First-principles data

Crystal & Case & Method & Remark & Result \\
\hline
thermal ALD of RuAl on Al-terminated RuAl(100) from Ru(chd)(CO)3, then Al(N(CH3)2)3, then H2 & doses: 10 Pa for 2 s then 100 Pa for 10 s then 100 Pa for 10 s, with 5 s purges, chd: 1,3-cyclohexadiene & a mean-field microkinetic model on RPBE//rev-vdW-DF2 (worse than guessing on published processes) & this model missed its lab check; growth from the precursor alone may be false; the model has no sink for the precursor's carbon, so any that stays limits growth; no growth of RuAl, with solid C favoured; that may be false, as this functional puts deposition too far uphill & net Al loading per cycle at T = 100 °C 0.00 atoms/nm²; net Ru loading per cycle at T = 100 °C 0.00 atoms/nm² \\
thermal ALD of Al3Ta on Al-terminated Al3Ta(110) from TaCp(CO)4, then AlH3(N(CH3)3) & doses: 10 Pa for 2 s then 100 Pa for 10 s, with 5 s purges & a mean-field microkinetic model on optB88-vdW//rev-vdW-DF2 (worse than guessing on published processes) & this model missed its lab check; the model has no sink for the precursor's carbon, so any that stays limits growth; saturation is unsure, as dense layers rebuild the surface; the cycles deposit an excess of the co-reactant's metal, with solid C favoured; the co-reactant alone keeps depositing its own metal & net Al loading per cycle at T = 200 °C 280 atoms/nm²; net Ta loading per cycle at T = 200 °C 0.00 atoms/nm² \\
thermal ALD process for IrAl with Ir(CH$_{2}$CHCH$_{2}$)(CO)$_{3}$ as the first precursor and AlH(CH$_{3}$)$_{2}$ as the second reactant on Al- and Ir-co-terminated IrAl(110) & doses: 10 Pa for 2 s then 100 Pa for 10 s, with 5 s purges & a mean-field microkinetic model on rev-vdW-DF2 (worse than guessing on published processes) & this model missed its lab check; growth from the precursor alone may be false; the model has no sink for the precursor's carbon, so any that stays limits growth; the cycles deposit an excess of the co-reactant's metal, with solid C favoured; the co-reactant alone keeps depositing its own metal & net Al loading per cycle at T = 300 °C 2.1 atoms/nm²; net Ir loading per cycle at T = 300 °C 0.079 atoms/nm² \\
thermal ALD of Al3Sc on Al/Sc-terminated Al3Sc(111) from Sc(Me-amd)3, then Al(CH3)3 & doses: 10 Pa for 2 s then 100 Pa for 10 s, with 5 s purges, Me-amd: N,N'-dimethylacetamidinate & a mean-field microkinetic model on r²SCAN+rVV10//rev-vdW-DF2 (worse than guessing on published processes) & this model missed its lab check; the precursor already loosens a ligand as it lands; the model has no sink for the precursor's carbon, so any that stays limits growth; no growth of Al3Sc, with solid C favoured; that may be false, as this functional puts deposition too far uphill & net Al loading per cycle at T = 200 °C 0.00 atoms/nm²; net Sc loading per cycle at T = 200 °C 0.00 atoms/nm² \\
thermal ALD of NiAl on Al/Ni-terminated NiAl(110) from Ni(iPr-dad)2, then Al(CH3)3, then H2 & doses: 10 Pa for 2 s then 100 Pa for 10 s then 100 Pa for 10 s, with 5 s purges, iPr-dad: 1,4-diisopropyl-1,4-diazabutadiene & a mean-field microkinetic model on RPBE//rev-vdW-DF2 (worse than guessing on published processes) & this model missed its lab check; the model has no sink for the precursor's carbon, so any that stays limits growth; the cycles deposit an excess of the co-reactant's metal, with solid C favoured & net Al loading per cycle at T = 400 °C 1.1 atoms/nm²; net Ni loading per cycle at T = 400 °C 0.00 atoms/nm² \\
thermal ALD of CoAl on Al/Co-terminated CoAl(110) using Co(CH$_{2}$CHCH$_{2}$)(CO)$_{3}$, AlI$_{3}$ and H$_{2}$ in sequence & doses: 10 Pa for 2 s then 100 Pa for 10 s then 100 Pa for 10 s, with 5 s purges & a mean-field microkinetic model on RPBE//rev-vdW-DF2 (worse than guessing on published processes) & this model missed its lab check; growth from the precursor alone may be false; the model has no sink for the precursor's carbon, so any that stays limits growth; no growth of CoAl; that may be false, as this functional puts deposition too far uphill & net Al loading per cycle at T = 400 °C -0.028 atoms/nm²; net Co loading per cycle at T = 400 °C -0.028 atoms/nm² \\
thermal AB-cycle ALD of Al$_{3}$Ti (A = TiCl$_{4}$, B = AlH(CH$_{3}$)$_{2}$) on Al-terminated Al$_{3}$Ti(110) & doses: 10 Pa for 2 s then 100 Pa for 10 s, with 5 s purges & a mean-field microkinetic model on rev-vdW-DF2 (worse than guessing on published processes) & this model missed its lab check; saturation is unsure, as dense layers rebuild the surface; the cycles deposit an excess of the co-reactant's metal, off the film's composition, with solid C favoured; the co-reactant alone keeps depositing its own metal & net Al loading per cycle at T = 100 °C 160 atoms/nm²; net Ti loading per cycle at T = 100 °C 1.1 atoms/nm² \\
thermal ALD of RhAl on Al/Rh-terminated RhAl(110) from Rh(Me-amd)(CO)2, then Al(CH3CH(CH2)CH3)3 & doses: 10 Pa for 2 s then 100 Pa for 10 s, with 5 s purges, Me-amd: N,N'-dimethylacetamidinate & a mean-field microkinetic model on RPBE//rev-vdW-DF2 (worse than guessing on published processes) & this model missed its lab check; growth from the precursor alone may be false; the precursor already loosens a ligand as it lands; the model has no sink for the precursor's carbon, so any that stays limits growth; unlimited, CVD-like growth from an endless supply of gas, off the film's composition, with solid C favoured & net Al loading per cycle at T = 400 °C 0.00 atoms/nm²; net Rh loading per cycle at T = 400 °C 40000 atoms/nm² \\
thermal ALD of TiAl on Al-terminated γ-TiAl(110) from Ti(CH3CH(CH3)O)4, then AlH3(N(CH3)3) & doses: 10 Pa for 2 s then 100 Pa for 10 s, with 5 s purges & a mean-field microkinetic model on RPBE//rev-vdW-DF2 (worse than guessing on published processes) & this model missed its lab check; the model has no sink for the precursor's carbon, so any that stays limits growth; saturation is unsure, as dense layers rebuild the surface; no growth of TiAl; that may be false, as this functional puts deposition too far uphill; not yet steady & net Al loading per cycle at T = 200 °C 0.12 atoms/nm²; net Ti loading per cycle at T = 200 °C 0.00 atoms/nm² \\
thermal ALD of CuAl2 on Al-terminated θ-CuAl2(001) from Cu(dmap)2, then Al(N(CH3)2)3, then H2 & doses: 10 Pa for 2 s then 100 Pa for 10 s then 100 Pa for 10 s, with 5 s purges, dmap: 1-dimethylamino-2-propoxide & a mean-field microkinetic model on RPBE//rev-vdW-DF2 (worse than guessing on published processes) & this model missed its lab check; the precursor already loosens a ligand as it lands; the model has no sink for the precursor's carbon, so any that stays limits growth; saturation is unsure, as dense layers rebuild the surface; no growth of CuAl2, with solid Al2O3 favoured; that may be false, as this functional puts deposition too far uphill; not yet steady & net Al loading per cycle at T = 400 °C 0.00 atoms/nm²; net Cu loading per cycle at T = 400 °C 0.00 atoms/nm² \\